When the Be + Tc system (two neutral atoms in free space) (lowest potential curve found, separated-atom asymptote set to zero) is calculated with scalar-relativistic CCSD(T) (remark: not checked against measurements), the energy relative to the separated atoms at R = 1.4 Å is 4.481 eV, the energy relative to the separated atoms at R = 1.5 Å is 2.526 eV, the energy relative to the separated atoms at R = 1.6 Å is 1.235 eV and the energy relative to the separated atoms at R = 1.8 Å is 0.000 eV.
When the Mg + Hf system (two neutral atoms in free space) (lowest potential curve found, separated-atom asymptote set to zero) is calculated with scalar-relativistic r²SCAN (remark: not checked against measurements), the energy relative to the separated atoms at R = 0.6 Å is 681.3 eV, the energy relative to the separated atoms at R = 0.7 Å is 393.6 eV and the energy relative to the separated atoms at R = 0.8 Å is 243.4 eV.
When the Mo + Tl system (two neutral atoms in free space) (lowest potential curve found, separated-atom asymptote set to zero) is calculated with scalar-relativistic CCSD(T) (remark: not checked against measurements; lacks spin-orbit coupling, which matters here), the energy relative to the separated atoms at R = 1.1 Å is 184.0 eV, the energy relative to the separated atoms at R = 1.2 Å is 122.1 eV, the energy relative to the separated atoms at R = 1.3 Å is 82.49 eV, the energy relative to the separated atoms at R = 1.4 Å is 56.31 eV, the energy relative to the separated atoms at R = 1.5 Å is 38.22 eV and the energy relative to the separated atoms at R = 1.6 Å is 25.61 eV.
When the Si + Sb system (two neutral atoms in free space) (lowest potential curve found, separated-atom asymptote set to zero) is calculated with scalar-relativistic CCSD(T) (remark: not checked against measurements; the basis may hold a barely bound electron too tightly), the energy relative to the separated atoms at R = 0.4 Å is 2498.1 eV.
We ran scalar-relativistic CCSD(T) on the Kr + Rb system (two neutral atoms in free space) (lowest potential curve found, separated-atom asymptote set to zero) (remark: not checked against measurements) and found that its energy relative to the separated atoms at R = 0.3 Å is 8504.5 eV, its energy relative to the separated atoms at R = 0.35 Å is 5761.6 eV, its energy relative to the separated atoms at R = 0.4 Å is 3989.5 eV, its energy relative to the separated atoms at R = 0.45 Å is 2873.4 eV, its energy relative to the separated atoms at R = 0.5 Å is 2149.6 eV and its energy relative to the separated atoms at R = 0.6 Å is 1167.6 eV.
When an isolated pair of neutral K and Se atoms (lowest electronic state found, relative to the separate atoms) is calculated with scalar-relativistic MP2 (remark: not checked against measurements), the energy relative to the separated atoms at R = 0.9 Å is 179.8 eV, the energy relative to the separated atoms at R = 1 Å is 119.8 eV, the energy relative to the separated atoms at R = 1.1 Å is 79.08 eV, the energy relative to the separated atoms at R = 1.2 Å is 52.21 eV, the energy relative to the separated atoms at R = 1.3 Å is 34.87 eV and the energy relative to the separated atoms at R = 1.4 Å is 23.70 eV.
When an isolated pair of neutral Cs and Ir atoms (lowest electronic state found, relative to the separate atoms) is calculated with scalar-relativistic MP2 (remark: not checked against measurements; lacks spin-orbit coupling, which matters here), the energy relative to the separated atoms at R = 2 Å is -0.269 eV, the energy relative to the separated atoms at R = 2.2 Å is -1.602 eV and the energy relative to the separated atoms at R = 2.4 Å is -1.744 eV.
When an isolated pair of neutral O and Hf atoms (lowest electronic state found, relative to the separate atoms) is calculated with scalar-relativistic CCSD(T) (remark: not checked against measurements), the energy relative to the separated atoms at R = 0.2 Å is 9072.1 eV, the energy relative to the separated atoms at R = 0.25 Å is 5532.8 eV, the energy relative to the separated atoms at R = 0.3 Å is 3591.4 eV, the energy relative to the separated atoms at R = 0.35 Å is 2398.5 eV, the energy relative to the separated atoms at R = 0.4 Å is 1645.4 eV and the energy relative to the separated atoms at R = 0.45 Å is 1162.5 eV.
We ran scalar-relativistic r²SCAN on the V + Rh system (two neutral atoms in free space) (lowest potential curve found, separated-atom asymptote set to zero) (remark: not checked against measurements; r2SCAN's free V atom has a configuration that isn't the lowest in CCSD(T)) and found that its energy relative to the separated atoms at R = 1.5 Å is 2.756 eV, its energy relative to the separated atoms at R = 1.6 Å is -0.525 eV and its energy relative to the separated atoms at R = 1.8 Å is -3.086 eV.
We ran scalar-relativistic r²SCAN on the B + K system (two neutral atoms in free space) (lowest potential curve found, separated-atom asymptote set to zero) (remark: not checked against measurements) and found that its energy relative to the separated atoms at R = 1.3 Å is 8.272 eV, its energy relative to the separated atoms at R = 1.4 Å is 5.772 eV, its energy relative to the separated atoms at R = 1.5 Å is 4.035 eV, its energy relative to the separated atoms at R = 1.6 Å is 2.757 eV, its energy relative to the separated atoms at R = 1.8 Å is 1.009 eV and its energy relative to the separated atoms at R = 2 Å is -0.053 eV.
When the O + Mg system (two neutral atoms in free space) (lowest potential curve found, separated-atom asymptote set to zero) is calculated with scalar-relativistic r²SCAN (remark: not checked against measurements), the energy relative to the separated atoms at R = 0.7 Å is 88.46 eV, the energy relative to the separated atoms at R = 0.8 Å is 57.41 eV, the energy relative to the separated atoms at R = 0.9 Å is 38.46 eV, the energy relative to the separated atoms at R = 1 Å is 24.51 eV, the energy relative to the separated atoms at R = 1.1 Å is 13.95 eV and the energy relative to the separated atoms at R = 1.2 Å is 6.943 eV.
When the Sc + Rh system (two neutral atoms in free space) (lowest potential curve found, separated-atom asymptote set to zero) is calculated with scalar-relativistic MP2 (remark: not checked against measurements), the energy relative to the separated atoms at R = 0.7 Å is 528.8 eV, the energy relative to the separated atoms at R = 0.8 Å is 299.0 eV, the energy relative to the separated atoms at R = 0.9 Å is 173.0 eV, the energy relative to the separated atoms at R = 1 Å is 101.7 eV, the energy relative to the separated atoms at R = 1.1 Å is 59.29 eV and the energy relative to the separated atoms at R = 1.2 Å is 32.96 eV.
When the Li + K system (two neutral atoms in free space) (lowest potential curve found, separated-atom asymptote set to zero) is calculated with scalar-relativistic CCSD(T) (remark: not checked against measurements), the energy relative to the separated atoms at R = 2 Å is 0.923 eV, the energy relative to the separated atoms at R = 2.2 Å is 0.350 eV, the energy relative to the separated atoms at R = 2.4 Å is -0.075 eV, the energy relative to the separated atoms at R = 2.6 Å is -0.382 eV and the energy relative to the separated atoms at R = 2.8 Å is -0.587 eV.
We ran scalar-relativistic ωB97M-V on an isolated pair of neutral Cd and Sn atoms (lowest electronic state found, relative to the separate atoms) (remark: not checked against measurements) and found that its energy relative to the separated atoms at R = 2.4 Å is 0.031 eV and its energy relative to the separated atoms at R = 2.6 Å is -0.394 eV.
We ran scalar-relativistic Hartree-Fock on the Ca + Se system (two neutral atoms in free space) (lowest potential curve found, separated-atom asymptote set to zero) (remark: not checked against measurements) and found that its energy relative to the separated atoms at R = 1.2 Å is 56.82 eV, its energy relative to the separated atoms at R = 1.3 Å is 39.21 eV, its energy relative to the separated atoms at R = 1.4 Å is 27.26 eV, its energy relative to the separated atoms at R = 1.5 Å is 19.15 eV, its energy relative to the separated atoms at R = 1.6 Å is 13.39 eV and its energy relative to the separated atoms at R = 1.8 Å is 5.723 eV.
We ran scalar-relativistic CCSD(T) on the C + Al system (two neutral atoms in free space) (lowest potential curve found, separated-atom asymptote set to zero) (remark: not checked against measurements) and found that its energy relative to the separated atoms at R = 0.3 Å is 868.1 eV, its energy relative to the separated atoms at R = 0.35 Å is 609.4 eV, its energy relative to the separated atoms at R = 0.4 Å is 434.8 eV, its energy relative to the separated atoms at R = 0.45 Å is 315.3 eV, its energy relative to the separated atoms at R = 0.5 Å is 232.6 eV and its energy relative to the separated atoms at R = 0.6 Å is 133.4 eV.